Relaxed structures from a DFT study of interstitial H near the interface of amorphous Al2O3 on monolayer MoS2

They can include metastable forms and reference structures, such as a clean host or a free molecule. Learned potentials proposed many of the starting structures, and made any amorphous part.

A periodic cell (Al60H9Mo16O94S32, charge -1), relaxed in r2SCAN+rVV10:
211
Lattice="12.6898 0 0 0 10.9897 0 0 0 19.6064" pbc="T T T"
S 3.622 1.592 1.431
S 0.35 1.597 1.516
S 6.762 1.572 1.479
S 9.922 1.57 1.491
S 1.99 4.335 1.479
S 5.181 4.329 1.462
S 8.341 4.331 1.474
S 11.509 4.332 1.461
S 0.414 7.093 1.485
S 3.593 7.08 1.489
S 6.757 7.08 1.49
S 9.918 7.091 1.485
S 2.008 9.786 1.527
S 5.165 9.811 1.504
S 8.34 9.817 1.504
S 11.501 9.813 1.529
Mo 2.011 0.699 2.924
Mo 5.166 0.674 3.033
Mo 8.337 0.664 3.049
Mo 0.4 3.426 3.042
Mo 3.593 3.407 3.013
Mo 6.757 3.408 3.033
Mo 9.928 3.418 3.031
Mo 5.179 6.138 3.036
Mo 2.001 6.152 3.033
Mo 8.341 6.156 3.04
Mo 11.508 6.154 3.02
Mo 11.504 0.663 3.065
Mo 0.42 8.884 3.098
Mo 3.574 8.875 3.095
Mo 6.756 8.9 3.059
Mo 9.924 8.903 3.071
S 0.453 1.557 4.579
S 3.553 1.554 4.558
S 6.745 1.584 4.599
S 9.923 1.596 4.601
S 2.006 4.321 4.581
S 5.167 4.303 4.593
S 8.341 4.321 4.595
S 11.508 4.341 4.576
S 0.403 7.027 4.603
S 3.596 7.023 4.609
S 6.755 7.061 4.608
S 9.931 7.061 4.603
S 5.176 9.834 4.612
S 8.335 9.825 4.62
S 11.508 9.825 4.63
S 1.999 9.59 4.805
H 2.002 8.465 5.669
H 2.071 10.78 6.544
H 8.361 6.975 6.772
H 8.987 1.823 7.002
H 3.184 2.372 7.293
O 11.366 3.56 7.344
O 2.221 2.686 7.365
O 2.273 10.972 7.478
O 11.65 6.622 7.717
O 8.525 6.929 7.726
O 10.534 9.19 7.691
O 12.323 0.691 7.841
O 9.417 1.643 7.844
O 4.712 2.098 7.788
O 0.74 8.944 7.881
O 6.652 4.609 8.019
Al 11.19 2.06 8.134
O 3.867 4.851 8.091
Al 12.004 4.927 8.138
O 1.073 5.39 8.067
Al 1.31 1.371 8.24
Al 10.228 7.59 8.207
Al 11.985 9.923 8.232
Al 0.759 7.188 8.307
O 2.729 7.63 8.324
Al 5.257 3.66 8.4
O 4.556 9.951 8.427
Al 2.222 4.122 8.453
Al 2.505 9.434 8.469
Al 7.128 6.124 8.618
O 5.626 7.192 8.579
Al 5.162 0.668 8.688
Al 3.968 6.475 8.759
O 6.832 1.125 9.132
O 0.48 2.812 9.241
Al 8.554 1.451 9.411
Al 5.537 8.788 9.36
O 2.331 1.157 9.68
O 10.809 1.98 9.898
O 11.576 4.865 9.875
O 10.105 7.259 9.917
O 0.24 7.353 10.019
O 12.013 9.953 10.024
O 2.647 3.823 10.139
O 9.353 0.074 10.186
O 5.272 3.458 10.205
O 6.897 9.394 10.25
O 2.156 9.705 10.241
O 7.59 6.238 10.33
O 4.852 0.612 10.5
O 3.721 6.211 10.52
Al 1.635 2.468 10.655
O 8.021 2.616 10.652
Al 11.796 3.279 10.663
Al 11.178 0.332 10.815
Al 11.536 6.435 10.768
Al 6.202 1.977 10.871
O 4.654 8.626 10.874
Al 0.573 8.895 10.915
Al 3.125 0.203 10.951
Al 4.006 4.501 11.114
Al 8.23 10.139 11.114
Al 8.938 7.182 11.335
O 0.069 1.024 11.399
Al 3.428 7.616 11.621
O 0.514 3.314 11.846
Al 6.834 5.649 11.806
Al 5.628 9.992 11.753
O 9.171 8.871 11.868
O 7.05 0.227 12.007
O 10.576 3.552 12.039
O 2.598 1.717 12.141
Al 8.848 3.17 12.076
O 10.241 6.256 12.118
O 1.771 7.986 12.138
O 5.308 5.017 12.329
O 12.579 5.756 12.274
O 12.063 8.468 12.341
O 3.909 10.393 12.411
O 10.621 10.875 12.519
O 5.857 2.334 12.643
O 2.892 4.41 12.632
O 7.711 4.357 12.69
O 7.746 6.838 12.755
Al 0.744 1.605 12.909
Al 10.561 9.16 13.049
Al 1.028 4.487 13.111
Al 10.962 4.966 13.102
O 8.818 1.851 13.217
Al 0.491 7.218 13.151
O 6.217 9.068 13.189
O 4.035 7.188 13.275
Al 7.079 1.296 13.632
Al 3.218 2.755 13.643
Al 10.319 1.104 13.725
Al 6.059 3.864 13.744
O 1.408 0.078 13.766
Al 3.147 10.849 13.866
Al 3.462 5.63 13.987
O 12.001 1.603 14.098
Al 8.128 5.759 14.109
O 1.606 5.918 14.149
O 1.483 2.9 14.153
Al 4.934 8.414 14.173
O 12.201 4.398 14.33
O 9.65 4.819 14.319
O 9.478 8.678 14.488
O 3.762 1.313 14.639
O 4.306 3.945 14.551
O 12.151 7.2 14.693
O 6.871 2.654 14.841
O 6.576 5.298 14.804
Al 7.509 9.187 14.767
O 6.969 10.946 14.815
O 3.684 9.526 14.924
O 11.705 9.801 14.93
Al 0.275 10.98 15.095
O 9.783 0.489 15.236
Al 12.593 2.867 15.401
O 6.056 8.29 15.508
Al 0.063 5.682 15.686
O 3.764 6.048 15.724
O 8.473 6.597 15.732
Al 10.117 7.184 15.799
Al 12.561 8.413 16.018
Al 10.059 9.855 16.043
Al 9.901 4.394 16.055
O 1.188 9.635 16.129
O 0.52 1.319 16.264
O 10.809 2.87 16.253
Al 4.111 1.452 16.386
Al 4.293 4.459 16.431
O 11.01 5.722 16.406
O 8.273 9.664 16.441
O 0.669 4.155 16.518
Al 2.907 9.567 16.505
Al 7.001 2.795 16.608
Al 7.07 5.539 16.589
Al 7.093 0.061 16.663
Al 9.86 1.445 16.711
O 0.999 7.01 16.672
O 3.323 2.966 16.79
O 8.322 4.17 16.793
O 10.916 8.394 16.792
O 5.754 1.345 16.893
O 5.87 4.132 17.042
Al 2.712 6.685 17.022
O 3.033 0.225 17.192
O 8.169 1.489 17.163
Al 5.599 8.124 17.2
O 3.668 8.2 17.336
O 10.592 0.042 17.494
Al 1.98 3.788 17.604
Al 1.39 0.808 17.687
O 6.324 6.684 17.682
O 5.981 9.826 17.707
O 2.948 5.196 17.911
H 11.353 10.865 18.083
H 5.509 10.239 18.441
O 1.524 2.374 18.578
O 0.377 10.75 18.589
H 0.663 10.155 19.287
H 0.973 2.364 19.392

A periodic cell (Al60H9Mo16O94S32, charge -1), relaxed in r2SCAN+rVV10:
211
Lattice="12.6898 0 0 0 10.9897 0 0 0 19.6064" pbc="T T T"
S 6.576 2.622 1.449
S 0.17 8.132 1.372
S 3.448 8.13 1.37
S 6.571 8.089 1.435
S 9.73 8.099 1.436
S 5.004 10.856 1.417
S 8.157 10.853 1.442
S 3.402 2.645 1.488
S 9.746 2.615 1.477
S 1.796 5.32 1.528
S 4.956 5.334 1.482
S 8.16 5.339 1.47
S 11.352 5.331 1.5
S 1.834 10.882 1.467
S 11.291 10.872 1.457
S 0.199 2.644 1.561
Mo 1.808 7.263 2.827
Mo 1.827 1.695 3.039
Mo 5.003 1.677 2.998
Mo 8.149 1.691 3.011
Mo 6.559 4.436 3.028
Mo 9.749 4.435 3.044
Mo 4.976 7.192 2.99
Mo 8.153 7.189 2.997
Mo 11.324 7.2 2.99
Mo 0.2 9.934 2.972
Mo 3.427 9.928 2.971
Mo 6.573 9.928 2.991
Mo 9.729 9.925 3.008
Mo 11.304 1.667 3.051
Mo 0.243 4.437 3.139
Mo 3.384 4.426 3.102
S 0.261 8.075 4.499
S 3.355 8.076 4.51
S 1.81 10.813 4.506
S 0.208 2.534 4.62
S 3.454 2.543 4.582
S 6.566 2.597 4.574
S 9.718 2.596 4.594
S 4.994 5.378 4.596
S 8.148 5.367 4.573
S 11.309 5.393 4.604
S 6.56 8.101 4.551
S 9.739 8.093 4.557
S 4.992 10.828 4.552
S 8.144 10.84 4.563
S 11.317 10.806 4.579
S 1.832 4.895 5.03
H 1.848 6.227 5.213
H 2.146 10.468 6.566
H 8.534 6.429 6.77
H 9.12 1.721 7.042
H 3.272 2.059 7.333
O 11.451 3.29 7.326
O 2.303 2.363 7.396
O 2.379 10.64 7.494
O 11.741 6.348 7.738
O 8.634 6.57 7.727
O 10.628 8.903 7.692
O 12.423 0.394 7.839
O 9.533 1.386 7.845
O 4.788 1.777 7.795
O 0.835 8.64 7.904
O 6.729 4.287 8.028
O 3.936 4.526 8.114
Al 12.075 4.648 8.146
O 1.146 5.093 8.124
Al 11.325 1.797 8.162
Al 10.309 7.308 8.219
Al 12.08 9.626 8.238
Al 1.406 1.043 8.252
Al 0.843 6.892 8.347
O 2.813 7.306 8.333
Al 5.33 3.341 8.414
O 4.653 9.625 8.437
Al 2.283 3.804 8.479
Al 2.601 9.109 8.478
Al 7.215 5.801 8.63
O 5.71 6.866 8.598
Al 5.252 0.345 8.691
Al 4.049 6.152 8.776
O 6.919 0.814 9.129
O 0.537 2.502 9.237
Al 8.642 1.154 9.4
Al 5.627 8.464 9.377
O 2.403 0.842 9.697
O 10.902 1.685 9.922
O 11.631 4.579 9.881
O 10.173 6.984 9.931
O 0.313 7.058 10.049
O 12.101 9.656 10.03
O 5.34 3.142 10.215
O 2.703 3.494 10.163
O 9.437 10.765 10.178
O 7.667 5.928 10.343
O 6.987 9.076 10.265
O 2.251 9.386 10.253
O 4.934 0.298 10.501
O 3.784 5.895 10.534
Al 1.677 2.137 10.671
O 8.095 2.31 10.651
Al 11.849 3.007 10.686
Al 11.265 0.033 10.822
Al 11.598 6.15 10.785
Al 6.278 1.663 10.878
O 4.742 8.304 10.892
Al 0.653 8.601 10.936
Al 3.208 10.883 10.961
Al 4.065 4.181 11.127
Al 8.317 9.844 11.119
O 0.175 0.704 11.404
Al 9.001 6.893 11.352
Al 3.499 7.306 11.633
Al 6.896 5.344 11.815
Al 5.711 9.675 11.768
O 0.566 3.006 11.857
O 9.245 8.579 11.895
O 7.125 10.906 12.015
Al 8.906 2.87 12.082
O 10.63 3.267 12.051
O 10.305 5.966 12.129
O 2.668 1.407 12.16
O 1.845 7.685 12.158
O 5.371 4.704 12.336
O 12.64 5.452 12.285
O 12.136 8.172 12.358
O 3.989 10.085 12.421
O 10.697 10.581 12.519
O 5.929 2.023 12.648
O 2.95 4.101 12.647
O 7.77 4.054 12.701
O 7.804 6.536 12.766
Al 0.812 1.294 12.927
Al 1.085 4.18 13.123
Al 11.018 4.676 13.118
Al 10.64 8.869 13.083
O 8.878 1.552 13.222
Al 0.558 6.913 13.165
O 6.285 8.756 13.211
O 4.101 6.875 13.29
Al 7.142 0.991 13.644
Al 10.377 0.802 13.728
Al 3.275 2.445 13.657
Al 6.119 3.556 13.752
O 1.47 10.755 13.775
Al 3.21 10.54 13.87
Al 3.519 5.32 13.999
O 12.059 1.297 14.1
Al 8.178 5.461 14.124
O 1.539 2.591 14.165
O 1.665 5.611 14.16
Al 4.993 8.105 14.189
O 12.255 4.091 14.34
O 9.704 4.531 14.333
O 9.529 8.369 14.507
O 4.365 3.631 14.562
O 3.815 1.001 14.654
O 12.205 6.886 14.701
O 6.627 4.992 14.816
Al 7.557 8.88 14.779
O 7.015 10.642 14.825
O 6.929 2.348 14.852
O 3.744 9.221 14.935
O 11.749 9.491 14.919
Al 0.333 10.657 15.098
O 9.824 0.178 15.229
Al 12.641 2.551 15.408
O 6.107 7.98 15.529
Al 0.107 5.369 15.701
O 3.813 5.729 15.739
O 8.516 6.294 15.752
Al 10.16 6.879 15.814
Al 12.609 8.095 16.026
Al 9.948 4.088 16.067
O 1.242 9.304 16.104
Al 10.097 9.549 16.053
O 0.567 0.996 16.272
O 10.851 2.559 16.251
Al 4.148 1.127 16.403
Al 4.34 4.139 16.441
O 11.057 5.416 16.422
O 0.71 3.836 16.528
Al 2.953 9.249 16.509
O 8.313 9.358 16.454
Al 7.046 2.49 16.619
Al 7.118 5.235 16.606
Al 9.896 1.136 16.704
O 1.042 6.691 16.689
Al 7.132 10.744 16.674
O 3.371 2.646 16.799
O 8.37 3.865 16.806
O 10.968 8.091 16.799
O 5.793 1.036 16.906
Al 2.757 6.363 17.033
O 5.918 3.826 17.058
O 8.209 1.183 17.167
Al 5.646 7.818 17.222
O 3.059 10.894 17.215
O 3.712 7.881 17.339
O 10.605 10.722 17.499
Al 2.025 3.458 17.602
Al 1.407 0.477 17.717
O 6.377 6.38 17.705
O 6.014 9.527 17.723
O 2.987 4.869 17.919
H 11.414 10.561 18.032
H 5.518 9.969 18.423
O 0.334 10.374 18.494
O 1.538 2.05 18.589
H 0.479 9.798 19.247
H 0.98 2.175 19.392

A periodic cell (Al60H9Mo16O94S32, charge +1), relaxed in HSE06+D3(BJ):
211
Lattice="12.6898 0 0 0 10.9897 0 0 0 19.6064" pbc="T T T"
S 3.593 1.732 1.546
S 6.756 1.729 1.54
S 9.93 1.728 1.544
S 5.168 4.473 1.545
S 8.34 4.473 1.534
S 11.526 4.474 1.538
S 0.422 7.224 1.53
S 3.595 7.212 1.545
S 6.753 7.218 1.546
S 9.921 7.231 1.535
S 5.176 9.965 1.547
S 8.341 9.968 1.541
S 0.395 1.743 1.606
S 1.994 4.472 1.569
S 2.017 9.963 1.562
S 11.493 9.971 1.555
Mo 2.009 0.819 3.085
Mo 5.174 0.811 3.082
Mo 8.339 0.81 3.076
Mo 11.507 0.805 3.096
Mo 0.411 3.577 3.116
Mo 3.589 3.558 3.093
Mo 6.758 3.559 3.082
Mo 9.93 3.569 3.076
Mo 2.004 6.31 3.083
Mo 5.173 6.298 3.09
Mo 8.342 6.301 3.074
Mo 11.518 6.314 3.059
Mo 3.601 9.039 3.086
Mo 0.4 9.051 3.076
Mo 6.763 9.053 3.085
Mo 9.924 9.059 3.088
S 0.414 1.727 4.633
S 3.595 1.721 4.616
S 6.758 1.728 4.62
S 9.922 1.738 4.606
S 2.008 4.49 4.636
S 5.177 4.467 4.628
S 8.345 4.474 4.619
S 11.503 4.506 4.605
S 0.409 7.223 4.611
S 3.59 7.214 4.629
S 6.764 7.218 4.621
S 9.929 7.221 4.603
S 1.995 9.956 4.586
S 5.178 9.969 4.623
S 8.341 9.974 4.625
S 11.514 9.965 4.625
H 11.323 6.182 6.629
H 2.021 10.68 6.603
H 8.216 7.187 6.838
H 8.865 1.552 6.941
H 3.229 2.335 7.316
O 11.464 3.379 7.26
O 2.27 2.66 7.36
O 2.268 10.943 7.498
O 11.291 6.191 7.592
O 10.711 8.99 7.664
O 12.343 0.599 7.842
O 9.354 1.487 7.761
O 4.743 2.071 7.787
O 8.454 7.004 7.754
O 0.861 8.831 7.898
Al 11.107 1.901 8.015
O 6.674 4.6 8.037
O 3.92 4.842 8.06
O 1.079 5.392 8.061
Al 1.301 1.368 8.237
Al 10.165 7.494 8.242
Al 12.116 4.606 8.26
Al 12.096 9.809 8.255
Al 5.302 3.622 8.413
Al 2.292 4.116 8.411
O 2.872 7.605 8.42
O 4.559 9.929 8.443
Al 1.105 7.155 8.459
Al 2.616 9.451 8.513
O 5.684 7.186 8.607
Al 5.2 0.654 8.701
Al 7.151 6.098 8.661
Al 4.093 6.417 8.81
O 6.862 1.099 9.141
O 0.529 2.87 9.185
Al 8.605 1.415 9.419
Al 5.542 8.769 9.394
O 2.273 1.153 9.702
O 10.708 1.923 9.761
O 11.588 4.71 9.925
O 10.154 7.149 9.922
O 0.228 7.274 9.976
O 12.071 9.925 10.04
O 2.723 3.858 10.096
O 5.306 3.422 10.205
O 9.34 10.972 10.171
O 6.89 9.37 10.273
O 2.161 9.7 10.254
O 7.632 6.203 10.354
O 4.848 0.606 10.482
O 3.802 6.171 10.546
Al 1.709 2.554 10.624
O 8.049 2.567 10.658
Al 11.803 3.041 10.718
Al 11.097 0.25 10.778
Al 11.557 6.294 10.777
Al 6.242 1.935 10.869
O 4.642 8.606 10.892
Al 0.589 8.823 10.925
Al 3.131 0.208 10.955
Al 4.074 4.47 11.136
Al 8.233 10.074 11.15
O 12.501 1.235 11.348
Al 8.984 7.12 11.367
Al 3.465 7.556 11.652
O 0.587 3.33 11.815
Al 6.882 5.616 11.827
Al 5.63 9.97 11.766
O 9.213 8.809 11.862
O 7.055 0.184 12.007
O 2.583 1.706 12.1
Al 8.859 3.111 12.091
O 10.595 3.431 12.067
O 10.259 6.148 12.103
O 1.786 7.9 12.089
O 5.361 4.984 12.326
O 12.597 5.71 12.255
O 12.094 8.427 12.324
O 3.922 10.409 12.408
O 10.612 10.821 12.497
O 5.885 2.291 12.626
O 2.924 4.382 12.628
O 7.737 4.309 12.697
O 7.79 6.788 12.78
Al 0.714 1.629 12.853
Al 1.041 4.466 13.106
Al 10.971 4.877 13.097
Al 0.492 7.165 13.131
Al 10.61 9.129 13.088
O 8.815 1.787 13.213
O 6.218 9.025 13.176
O 4.037 7.142 13.321
Al 7.088 1.248 13.627
Al 3.208 2.718 13.617
O 1.377 0.062 13.659
Al 10.328 1.062 13.695
Al 6.106 3.812 13.705
Al 3.117 10.835 13.848
Al 3.433 5.594 14.012
O 12.007 1.567 14.071
O 1.484 2.876 14.119
Al 8.147 5.699 14.128
O 1.607 5.899 14.12
Al 4.931 8.412 14.167
O 12.216 4.359 14.309
O 9.666 4.76 14.316
O 4.353 3.879 14.487
O 9.472 8.639 14.483
O 3.713 1.295 14.643
O 12.127 7.152 14.651
O 6.882 2.609 14.826
O 6.585 5.24 14.816
Al 7.511 9.144 14.762
O 11.712 9.75 14.825
O 6.964 10.898 14.797
O 3.659 9.507 14.891
Al 0.256 10.968 15.016
O 9.805 0.44 15.208
Al 12.606 2.838 15.383
O 6.047 8.252 15.491
Al 0.065 5.653 15.672
O 8.5 6.542 15.73
O 3.675 5.866 15.803
Al 10.142 7.142 15.768
Al 12.565 8.386 15.95
Al 9.93 4.352 16.048
Al 10.041 9.81 16.018
O 1.165 9.639 16.088
O 0.526 1.284 16.209
O 10.826 2.824 16.236
Al 4.444 4.331 16.254
Al 4.096 1.433 16.39
O 11.027 5.687 16.395
O 8.264 9.628 16.424
O 0.694 4.122 16.471
Al 2.884 9.527 16.47
Al 7.083 0.021 16.636
Al 7.041 2.748 16.587
Al 7.115 5.499 16.601
O 0.99 7.014 16.602
Al 9.87 1.401 16.675
O 10.935 8.373 16.742
O 3.376 3.008 16.807
O 8.358 4.122 16.789
O 5.747 1.308 16.867
O 8.178 1.435 17.134
O 5.929 4.081 17.056
Al 2.66 6.618 17.088
O 3.019 0.193 17.173
Al 5.591 8.079 17.178
O 3.652 8.15 17.285
O 10.59 10.988 17.466
Al 1.375 0.789 17.64
Al 1.994 3.823 17.6
O 6.339 6.651 17.661
O 5.975 9.781 17.689
H 11.364 10.841 18.036
O 2.65 5.289 18.178
H 5.463 10.216 18.374
O 1.541 2.358 18.53
O 0.361 10.803 18.62
H 0.656 10.097 19.189
H 1.007 2.36 19.341

A periodic cell (Al60H9Mo16O94S32, charge +1), relaxed in HSE06+D3(BJ):
211
Lattice="12.6898 0 0 0 10.9897 0 0 0 19.6064" pbc="T T T"
S 0.474 1.705 1.638
S 3.678 1.696 1.578
S 6.841 1.694 1.58
S 10.013 1.691 1.583
S 2.08 4.444 1.591
S 5.258 4.439 1.577
S 8.427 4.44 1.575
S 11.606 4.443 1.57
S 0.502 7.193 1.568
S 3.68 7.182 1.577
S 6.843 7.185 1.584
S 10.005 7.196 1.575
S 2.096 9.928 1.594
S 5.263 9.932 1.589
S 8.427 9.931 1.582
S 11.575 9.931 1.597
Mo 2.091 0.786 3.117
Mo 5.258 0.78 3.122
Mo 8.424 0.774 3.117
Mo 11.589 0.769 3.132
Mo 0.492 3.545 3.14
Mo 3.673 3.526 3.119
Mo 6.844 3.525 3.12
Mo 10.019 3.534 3.113
Mo 2.088 6.279 3.115
Mo 5.258 6.264 3.122
Mo 8.43 6.267 3.115
Mo 11.602 6.279 3.1
Mo 0.484 9.016 3.116
Mo 3.681 9.004 3.121
Mo 6.851 9.016 3.126
Mo 10.007 9.02 3.131
S 3.673 1.694 4.647
S 10.01 1.703 4.646
S 11.594 4.474 4.641
S 0.494 7.185 4.649
S 2.08 9.926 4.622
S 0.494 1.697 4.663
S 6.845 1.696 4.66
S 5.258 4.434 4.66
S 8.434 4.437 4.657
S 2.09 4.456 4.66
S 3.672 7.178 4.661
S 6.847 7.18 4.657
S 10.019 7.182 4.65
S 5.26 9.932 4.659
S 8.428 9.938 4.668
S 11.597 9.928 4.667
H 2.192 10.611 6.634
H 8.286 6.915 6.786
H 8.855 1.605 6.998
H 5.336 9.811 7.125
H 3.197 2.268 7.33
O 11.361 3.431 7.263
O 2.239 2.566 7.377
O 2.28 10.776 7.586
O 11.54 6.438 7.738
O 8.47 6.85 7.73
O 10.412 9.074 7.725
O 12.283 0.586 7.838
O 9.363 1.506 7.802
O 4.778 2.079 7.767
O 0.5 8.781 7.839
Al 11.116 1.952 8.049
O 6.651 4.564 7.998
O 3.851 4.841 8.032
O 1.011 5.286 8.036
O 5.328 10.003 8.071
Al 11.962 4.732 8.181
Al 10.153 7.462 8.229
Al 1.253 1.302 8.269
Al 0.546 7.023 8.281
O 2.663 7.596 8.264
Al 11.824 9.848 8.271
Al 5.247 3.66 8.391
Al 2.226 4.072 8.39
O 5.615 7.147 8.514
Al 2.078 9.238 8.493
Al 7.104 6.055 8.643
Al 5.384 0.75 8.689
Al 3.93 6.47 8.723
O 0.471 2.755 9.215
O 6.936 1.269 9.262
Al 5.688 8.706 9.326
Al 8.717 1.529 9.505
O 2.228 1.097 9.711
O 10.666 1.948 9.789
O 11.535 4.688 9.902
O 10.055 7.146 9.932
O 0.133 7.255 10.001
O 2.704 3.797 10.06
O 11.962 9.919 10.055
O 9.322 0.035 10.245
O 5.296 3.452 10.194
O 2.001 9.632 10.209
O 4.792 0.364 10.323
O 6.928 9.335 10.308
O 7.518 6.243 10.353
O 3.722 6.195 10.474
Al 1.689 2.508 10.632
O 4.553 8.662 10.65
O 8.133 2.712 10.713
Al 11.8 3.055 10.714
Al 11.061 0.255 10.845
Al 11.467 6.266 10.761
Al 3.075 0.098 10.865
Al 6.378 2.103 10.888
Al 0.468 8.774 10.94
Al 4.018 4.496 11.091
Al 8.216 10.107 11.197
O 12.464 1.222 11.387
Al 8.925 7.15 11.372
Al 3.405 7.626 11.539
Al 5.573 10.029 11.634
O 0.579 3.329 11.81
Al 6.807 5.667 11.847
O 9.188 8.832 11.905
O 7.011 0.266 11.957
O 2.557 1.67 12.103
O 10.624 3.446 12.11
O 10.186 6.137 12.107
O 1.731 7.91 12.062
Al 8.885 3.208 12.19
O 5.279 5.024 12.33
O 12.534 5.705 12.269
O 3.828 10.327 12.324
O 12.046 8.426 12.371
O 5.864 2.343 12.604
O 2.899 4.363 12.578
O 10.577 10.829 12.556
O 7.677 4.362 12.713
O 7.734 6.834 12.79
Al 0.692 1.634 12.87
Al 1.033 4.472 13.102
Al 10.972 4.911 13.115
Al 0.486 7.153 13.134
O 6.151 9.099 13.062
Al 10.576 9.133 13.123
O 8.793 1.829 13.243
O 4.027 7.206 13.179
Al 7.055 1.276 13.61
Al 3.188 2.736 13.602
O 1.331 0.065 13.679
Al 10.299 1.09 13.73
Al 6.038 3.843 13.741
Al 3.076 10.848 13.769
Al 3.492 5.622 13.895
O 11.98 1.582 14.101
O 1.463 2.885 14.124
Al 8.115 5.715 14.115
O 1.635 5.912 14.062
Al 4.905 8.453 14.071
O 12.205 4.381 14.342
O 9.628 4.745 14.304
O 4.291 3.909 14.502
O 9.449 8.632 14.513
O 3.731 1.281 14.563
O 12.136 7.149 14.671
O 6.826 2.616 14.82
O 6.553 5.267 14.799
Al 7.514 9.159 14.752
O 3.627 9.525 14.83
O 6.974 10.907 14.767
O 11.676 9.758 14.868
Al 0.224 10.977 15.038
O 9.781 0.455 15.238
Al 12.566 2.846 15.398
O 6.032 8.281 15.403
O 3.763 6.02 15.64
Al 0.004 5.651 15.703
O 8.462 6.534 15.731
Al 10.079 7.164 15.812
Al 9.86 4.364 16.049
Al 12.54 8.384 15.96
Al 10.03 9.83 16.047
O 1.14 9.631 16.098
O 0.5 1.294 16.235
O 10.777 2.846 16.249
Al 4.087 1.422 16.308
Al 4.276 4.432 16.359
O 10.967 5.698 16.404
Al 2.87 9.548 16.412
O 8.245 9.638 16.43
O 0.633 4.127 16.518
Al 7.065 0.035 16.617
Al 6.964 2.762 16.583
Al 7.035 5.496 16.575
O 0.981 6.983 16.624
Al 9.828 1.422 16.7
O 3.304 2.935 16.716
O 5.719 1.304 16.843
O 8.284 4.128 16.784
O 10.914 8.377 16.771
Al 2.701 6.653 16.922
O 5.834 4.097 17.02
O 3.015 0.193 17.127
O 8.133 1.456 17.136
Al 5.564 8.1 17.095
O 3.637 8.181 17.234
O 10.56 0.022 17.499
Al 1.982 3.757 17.541
Al 1.387 0.784 17.641
O 6.284 6.677 17.618
O 5.944 9.792 17.635
O 2.938 5.173 17.828
H 11.338 10.875 18.064
H 5.382 10.239 18.27
O 1.56 2.351 18.551
O 0.383 10.816 18.651
H 0.657 10.045 19.14
H 1.031 2.346 19.366
